Calculated properties

r²SCAN predicts that Ru3Sc3SiSb2 (P-62m) has a zz component of the Sc electric-field-gradient tensor in its principal axis system of 0.99 ×10²¹ V/m², an EFG asymmetry parameter η at the Sc site of 0.88, a magnitude of the Sc quadrupole coupling constant of 5.24 MHz, a position of the highest-frequency peak in the scandium NQR spectrum of 1.03 MHz, a zz component of the Ru electric-field-gradient tensor in its principal axis system of 2.38 ×10²¹ V/m² and an EFG asymmetry parameter η at the Ru site of 0.47.